Q: What does DFT-r2SCAN give for hexagonal SbAs (P63mc, hexagonal)?
A: The bulk modulus is 24 GPa.

Task: estimate the DFT-r2SCAN result for monoclinic Bi3Sr (C2/m, monoclinic).
Answer: formation energy -0.5 eV per atom

Q: What does r2SCAN, with a core hole give for rhombohedral Sc5ZnN6 (R3m, rhombohedral) (element: Sc)?
A: The mean Sc 2p3/2 binding energy with a core hole is 397.84 eV and the range of the Sc 2p3/2 binding energies over the sites is 0.72 eV.

Task: estimate the Boltzmann equation in PET-MAD, on a structure that the potential relaxed and DFT didn't, with Mg's mass set to 9 result for orthorhombic MgB2C2 (Pnnm, orthorhombic) (temperature: 300, mass of: Mg, mass: 9.0).
Answer: share of the lattice thermal conductivity that is tunnelling between modes at 300 K by the Boltzmann equation in a learned potential, with one element's mass changed 0.59 %, share of the heat-carrying phonons' scattering that is by four-phonon collisions at 300 K by the Boltzmann equation in a learned potential, with one element's mass changed 4.6 %, free path beyond which half of the heat is carried at 300 K by the Boltzmann equation in a learned potential, with one element's mass changed 44.8 nm, lattice thermal conductivity along a at 300 K by the Boltzmann equation in a learned potential, with one element's mass changed 62.75 W/(m K), lattice thermal conductivity along b at 300 K by the Boltzmann equation in a learned potential, with one element's mass changed 17.07 W/(m K) and lattice thermal conductivity along c at 300 K by the Boltzmann equation in a learned potential, with one element's mass changed 102.52 W/(m K)

Task: estimate the DFT-r2SCAN result for tetragonal CdAg2O4 (I41/amd, tetragonal).
Answer: density 6.47 g/cm³, energy above competing phases 117 meV/atom and cohesive energy 2.95 eV/atom

Q: What does DFT-r2SCAN give for YPdGa2 (Cmcm)?
A: The spin polarisation of the current, negative for the minority spin is 0.00 %, the lowest plasma frequency of any direction is 4.31 eV, the highest plasma frequency of any direction is 4.62 eV, the resistivity times mean free path is 15.9 10⁻¹⁶ Ω m², the resistivity times mean free path, along the best axis is 13.8 10⁻¹⁶ Ω m² and the resistivity times mean free path, along the worst axis is 17.6 10⁻¹⁶ Ω m².

Task: estimate the r2SCAN0 result for monoclinic Ba2SrB2O6 (C2/c, monoclinic).
Answer: computed least direct gap 7.13 eV, density 4.76 g/cm³ and energy above competing phases 9 meV/atom

Task: estimate the DFT-r2SCAN result for a tetragonal Sn4Mn4La3Sr(1 0 3) slab (P4mm, tetragonal).
Answer: surface energy 0.8 J/m²

Task: estimate the r2SCAN+U result for Mn4Rh3O14 (P42/mnm).
Answer: volume 10 Å³ per atom

Q: What does optB88-vdW give for MoTeSe (R3m)?
A: The computed band gap is 0.7 eV.

Q: What does DFT (LDA) give for ScTiH3 (P4/nmm)?
A: The volume is 9 Å³ per atom.

Task: estimate the DFT-HSE06 result for ZnAlSbTe (Pmn21).
Answer: computed band gap 2.2 eV

Q: What does DFT-r2SCAN give for a tetragonal Ta3TiSr4O12(1 0 4) slab (P4/mmm, tetragonal)?
A: The surface energy is 1.3 J/m².

Task: estimate the rev-vdW-DF2 result for Hg2TlAs2 (R-3m).
Answer: net magnetic moment 0.0 μB per atom

Task: estimate the DFT-r2SCAN result for Fe3Co2 (I4/mmm).
Answer: bulk modulus 196 GPa

Task: estimate the DFT-r2SCAN result for the (110) surface of Sc2NbB5 (Pmma).
Answer: work function 3.8 eV

Q: What does r2SCAN+rVV10 give for rhombohedral Zr2S3 (R-3m, rhombohedral)?
A: The bulk modulus is 50 GPa.

Task: estimate the DFT-r2SCAN result for tetragonal ordered Mg0.5Zn0.5S (I-42d, tetragonal).
Answer: bulk modulus 68 GPa

Task: estimate the DFT-HSE06 result for tetragonal MoCaO4 (I41/amd, tetragonal).
Answer: net magnetic moment 0.0 μB per atom

Q: What does r2SCAN+rVV10 give for Li3GaGe2 (Cmcm)?
A: The density is 4.01 g/cm³, the energy above competing phases is 81 meV/atom, the cohesive energy is 2.94 eV/atom and the states at Fermi level is 0.21 per eV per atom.

Q: What does Boltzmann equation in the hybrid HSE06 give for rhombohedral PtCo6TiHf6CaSb7As (R3m, rhombohedral) (temperature: 300) (remark: k-mesh untested)?
A: The mean lattice thermal conductivity at 300 K by the Boltzmann equation in HSE06 is 7.50 W/(m K), the lattice thermal conductivity in HSE06 at 300 K in the worst direction is 2.60 W/(m K) and the ratio of the lattice thermal conductivity in HSE06 at 300 K in the best direction to that in the worst is 3.8.

Task: estimate the Boltzmann equation in the hybrid HSE06 result for hexagonal Mo3IrLiO8 (P63mc, hexagonal) (temperature: 300).
Answer: mean lattice thermal conductivity at 300 K by the Boltzmann equation in HSE06 28.91 W/(m K), lattice thermal conductivity in its worst direction at 300 K by the Boltzmann equation in HSE06 23.68 W/(m K), ratio of the best direction's lattice thermal conductivity to the worst's at 300 K by the Boltzmann equation in HSE06 1.33, mean width of the phonons, as a share of their frequency, at 300 K by the Boltzmann equation in HSE06 0.42 % and share of the lattice thermal conductivity that is tunnelling between modes at 300 K by the Boltzmann equation in HSE06 0.81 %

Task: estimate the DFT-r2SCAN result for L12 Ag3Mg (Pm-3m, cubic).
Answer: net magnetic moment 0.0 μB per atom

Task: estimate the r2SCAN+rVV10 result for triclinic NOP2F11 (P1, triclinic).
Answer: net magnetic moment 0.0 μB per atom